When manganese iron indium oxide (MnFe3In4O12) [Pmmn, No. 59] is calculated with r2SCAN+U, the density is 6.16 g/cm³ and the energy above competing phases is 4 meV/atom.
We ran r2SCAN on lithium manganese copper phosphide (Li3Mn4CuP4) [P-42m, No. 111] and found that its density is 3.77 g/cm³, its energy above competing phases is 14 meV/atom and its cohesive energy is 3.58 eV/atom.
When sodium metaborate (NaBO2) [I-42d, No. 122] is calculated with r2SCAN, the density is 3.24 g/cm³, the energy above competing phases is 75 meV/atom and the cohesive energy is 5.60 eV/atom. Experiment gives NaBO2 (R-3c) a density of 2464 kg/m³ (298 K).
We ran r2SCAN on niobium vanadium oxide (NbVO5) [I-4, No. 82] and found that its density is 3.71 g/cm³, its energy above competing phases is 42 meV/atom and its cohesive energy is 6.29 eV/atom.
We ran r2SCAN on Ir2FeAl [Fm-3m] and found that its density is 14.34 g/cm³, its energy above competing phases is 20 meV/atom, its cohesive energy is 6.24 eV/atom and its states at Fermi level is 0.50 per eV per atom.
We ran r2SCAN on copper rhodium titanium oxide (Cu2RhTiO6) [Cccm, No. 66] and found that its density is 5.97 g/cm³, its energy above competing phases is 77 meV/atom, its cohesive energy is 5.01 eV/atom and its states at Fermi level is 0.12 per eV per atom.
We ran r2SCAN on lutetium zinc oxide (Lu2Zn2O5) [C2/c, No. 15] and found that its density is 7.80 g/cm³, its energy above competing phases is 131 meV/atom and its cohesive energy is 5.61 eV/atom.
When hafnium molybdenum arsenide (Hf3MoAs6) [P21/m, No. 11] is calculated with r2SCAN+rVV10, the density is 9.74 g/cm³, the energy above competing phases is 39 meV/atom, the cohesive energy is 5.23 eV/atom and the states at Fermi level is 0.32 per eV per atom.
When TiSeF8 [P41, No. 76] is calculated with r2SCAN+rVV10, the density is 2.85 g/cm³, the energy above competing phases is 35 meV/atom and the cohesive energy is 4.18 eV/atom.
When nickel tin oxide (Ni3SnO5) [Cm, No. 8] is calculated with r2SCAN+U+rVV10, the density is 6.48 g/cm³.
We ran r2SCAN+rVV10 on Fe2Au5As3 [Pm] and found that its density is 13.67 g/cm³, its energy above competing phases is 36 meV/atom, its cohesive energy is 3.85 eV/atom and its states at Fermi level is 0.23 per eV per atom.
When Zn3Si7P6 [I-43m, No. 217] is calculated with LAK, the density is 3.04 g/cm³ and the energy above competing phases is 14 meV/atom.
When Nb4SbS8 [Pmma, No. 51] is calculated with r2SCAN+rVV10, the density is 4.69 g/cm³, the cohesive energy is 5.35 eV/atom and the states at Fermi level is 0.251 per eV per atom.
When CaNiN2 [P4/mmm] is calculated with r2SCAN, the density is 3.70 g/cm³, the energy above competing phases is 221 meV/atom and the cohesive energy is 4.43 eV/atom.
We ran r2SCAN on niobium chromium gallium carbide (NbCr2GaC2) [P63/mmc, No. 194] and found that its density is 6.82 g/cm³, its energy above competing phases is -32 meV/atom, its cohesive energy is 5.56 eV/atom and its states at Fermi level is 0.28 per eV per atom.
When Hf2SiN4 [Pmma, No. 51] is calculated with r2SCAN, the density is 9.04 g/cm³, the energy above competing phases is 46 meV/atom, the cohesive energy is 6.85 eV/atom and the states at Fermi level is 0.09 per eV per atom.